- Be3N2 (Ia-3): r2SCAN density-of-states mass of conduction electrons 0.60 mₑ, effective density of states in the conduction band at 300 K 1.2e+19 cm⁻³, energy separation between the two lowest conduction bands 0.00 eV, hole effective mass m$_{h}$* 1.1 mₑ, m$_{h}$* (DOS) 3.4 mₑ, 300 K effective density of valence-band states N$_{V}$ 1.6e+20 cm⁻³
- C$_{6}$H$_{20}$N$_{4}$Si (P-1): r2SCAN+rVV10 density-of-states mass of conduction electrons 0.79 mₑ, effective density of states in the conduction band at 300 K 1.8e+19 cm⁻³, energy separation between the two lowest conduction bands 1.00 eV, hole effective mass m$_{h}$* 3.3 mₑ, m$_{h}$* (DOS) 5.3 mₑ, 300 K effective density of valence-band states N$_{V}$ 3e+20 cm⁻³